First-principles data

Compound  Space group  Functional  Energy of the highest-frequency phonon mode [meV]
Zr2CSb  P63/mmc  DFT (r2SCAN)  65
Ti2Ir3In2  R-3m  PBEsol + spin-orbit coupling  40
WC-type VN  P-6m2  DFT (r2SCAN)  85
Sc2Ir5P2  P4/mmm  DFT (r2SCAN)  62
NdPdGe2  Cmcm  DFT (r2SCAN)  31
ErNi4As2  P42/mnm  DFT (r2SCAN)  36
Sc4GeSe3  I4/mmm  DFT (r2SCAN)  32
ThNi2B2C  I4/mmm  PBEsol + spin-orbit coupling  160
Hf2Zr2C3  C2/m  PBEsol + spin-orbit coupling  79
Ti2Nb2C3  C2/m  DFT (r2SCAN)  86
Sr3Ca2Al9  R-3m  DFT (r2SCAN)  42
Y2Ni2In  Cmmm  DFT (r2SCAN)  27